Calculated properties

Crystal & Space group & System & Method & Result \\
\hline
ordered Mg₀.₂₅Zn₀.₇₅O & R3m, no. 160 & (112̄0) slab, 4.8 Å thick & GGA-PBEsol & mean NN distance 1.883 angstrom; slab thickness between the outermost nuclei 3.254 angstrom; shortest interatomic distance 1.836 angstrom \\
Al1 Co1 & R3̄m, no. 166 & (112̄0) slab, 9.4 Å thick & GGA-PBEsol & mean NN distance 2.427 angstrom; slab thickness between the outermost nuclei 8.233 angstrom; shortest interatomic distance 2.328 angstrom \\
rock-salt ScN & - & (110) slab, 14.2 Å thick & GGA-PBEsol & mean NN distance 2.158 angstrom; slab thickness between the outermost nuclei 12.43 angstrom; shortest interatomic distance 2.094 angstrom \\
ordered PdGe₀.₅Si₀.₅ & Pmn2₁, no. 31 & (100) slab, 5.2 Å thick & GGA-PBEsol & mean NN distance 2.408 angstrom; slab thickness between the outermost nuclei 3.317 angstrom; shortest interatomic distance 2.368 angstrom \\
C1 Ta1 & P6₃mc, no. 186 & (112̄0) slab, 6.9 Å thick & GGA-PBE & mean NN distance 2.037 angstrom; slab thickness between the outermost nuclei 5.200 angstrom; shortest interatomic distance 2.010 angstrom \\
Cu1 Zn1 & R3̄m, no. 166 & (112̄0) slab, 3.9 Å thick & GGA-PBEsol & mean NN distance 2.497 angstrom; slab thickness between the outermost nuclei 2.657 angstrom; shortest interatomic distance 2.380 angstrom \\
Ga1 Hg1 & P2₁3, no. 198 & (001) slab, 8.6 Å thick & GGA-PBE & mean NN distance 2.761 angstrom; slab thickness between the outermost nuclei 6.449 angstrom; shortest interatomic distance 2.652 angstrom \\
Ta2VC3 & Immm & (001) surface, 18.6 Å film & GGA-PBE & mean NN distance 2.146 angstrom; slab thickness between the outermost nuclei 17.01 angstrom; shortest interatomic distance 2.068 angstrom \\
Ni2AuAlSb2 & R3m & (11-20) surface, 6.2 Å film & GGA-PBEsol & mean NN distance 2.495 angstrom; slab thickness between the outermost nuclei 4.407 angstrom; shortest interatomic distance 2.377 angstrom \\
Al3 Co1 Ni1 Pt1 & Amm2, no. 38 & (010) slab, 4.1 Å thick & GGA-PBEsol & mean NN distance 2.491 angstrom; slab thickness between the outermost nuclei 2.285 angstrom; shortest interatomic distance 2.440 angstrom \\
LaBiS3 & P3m1 & (11-20) surface, 4.6 Å film & GGA-PBE & mean NN distance 2.686 angstrom; slab thickness between the outermost nuclei 3.168 angstrom; shortest interatomic distance 2.591 angstrom \\
Fe1 Ni1 & C2/m, no. 12 & (001) slab, 12.8 Å thick & GGA-PBEsol & mean NN distance 2.393 angstrom; slab thickness between the outermost nuclei 11.40 angstrom; shortest interatomic distance 2.368 angstrom \\
Bi2 Te3 & R3̄m, no. 166 & two-dimensional structure, 2-layer & PBE+D3(BJ) & mean NN distance 3.100 angstrom; distance between the outermost atomic planes 17.67 angstrom; mean layer spacing 10.13 angstrom \\
Al1 Cu1 Ni1 & Imm2, no. 44 & (100) slab, 6.8 Å thick & GGA-PBE & mean NN distance 2.472 angstrom; slab thickness between the outermost nuclei 5.530 angstrom; shortest interatomic distance 2.426 angstrom \\
epsilon-Cu3Sb & Pmmn & (100) surface, 8.6 Å film & GGA-PBE & mean NN distance 2.591 angstrom; slab thickness between the outermost nuclei 6.734 angstrom; shortest interatomic distance 2.534 angstrom \\
Pd1 Pt1 Te4 & C2/m, no. 12 & (010) slab, 6.1 Å thick & GGA-PBEsol & mean NN distance 2.617 angstrom; slab thickness between the outermost nuclei 3.886 angstrom; shortest interatomic distance 2.584 angstrom \\